Simulation summary

Calculations on the Sb_N defect in wurtzite GaN (P63mc) (charge +1, spin 1/2, about C1 symmetry, nucleus: Ga with 4 N at 1.92 to 1.96 Å, 5.01 Å from the atom with the most spin) with HSE06 (remark: the isotropic part lacks core polarization) yield an isotropic ⁶⁹Ga hyperfine coupling a of 11.7 MHz and an axial ⁶⁹Ga hyperfine coupling b (A∥ = a + 2b) of 4.10 MHz.